Calculated properties

crystal & symmetry & system & method & electronic density of states near the Fermi level (within about 0.2 eV) [states/eV per atom] \\
\hline
NbSi3C4 & Amm2 & at 6 GPa & HSE06 hybrid DFT & 0.198 \\